DFT results

## wurtzite GaN in P63mc, interstitial N, charge +2, spin 1/2, about C1 symmetry, nucleus: Ga with 4 N at 1.91 to 1.96 Å, 4.64 Å from the atom with the most spin
HSE06 results
e²qQ/h for ⁶⁹Ga: -12.2 MHz
asymmetry parameter of the electric-field-gradient (EFG) tensor: 0.78
net spin within the atom's Voronoi cell: 0.002 electrons
integrated s spin density inside the atomic PAW sphere: 0.001 electrons
p-projected spin magnetization within the atom's PAW sphere: 0.002 electrons